{"formula": "bare Cu(111) surface", "case": "Cl atom (in CH3Cl2Si; bonded to Si) of reacted SiMeCl3 (split into CH3Cl2Si (on Cu) and Cl (on Cu)), coverage 1.14 per nm²", "xc": "r²SCAN+rVV10", "remark": "other products may be lower", "bond length Cl-Si [Å]": 2.10, "height above the adsorbate-free surface's top heavy atom [Å]": 3.0}
{"formula": "monoclinic HfO2 (-111) surface after fluorination (18.3 × 10¹⁴ F atoms/cm²)", "case": "Cl atom (bonded to Si, and to Hf of the surface) of intact adsorbed SiMe3Cl, coverage 0.76 per nm²", "xc": "r²SCAN+rVV10", "remark": "the surface is metastable, as it has a lower form; a bond of the surface opens", "bond length Cl-Si [Å]": 2.21, "bond length Cl-Hf (to the surface) [Å]": 2.65, "height above the adsorbate-free surface's top heavy atom [Å]": 0.3}
{"formula": "Si(100)-(2×1), with one Cl on each dimer atom", "case": "surface Cl atom (bonded to Si, and to Hf of the adsorbate; 0.1 Å below the adsorbate-free surface's top heavy atom; one of 2 alike) beside intact adsorbed HfF4, coverage 0.85 per nm²", "xc": "r²SCAN+rVV10", "remark": "at best metastable, as a reacted form is lower", "bond length Cl-Si [Å]": 2.11, "bond length Cl-Hf (to the adsorbate) [Å]": 2.92}
{"formula": "β-Si3N4(0001) surface with 6.0 NH2 and 6.0 NH groups per nm²", "case": "Cl atom (in Cl5Si2; bonded to Si; one of 5 alike) of the adsorbed product of the step N-H* + Si2Cl6 → N-Si(SiCl3)Cl2* + HCl (SiCl3 = trichlorosilyl), coverage 0.67 per nm²", "xc": "r²SCAN+rVV10", "remark": "the product may have lower forms", "bond length Cl-Si [Å]": 2.04, "height above the adsorbate-free surface's top heavy atom [Å]": 5.0}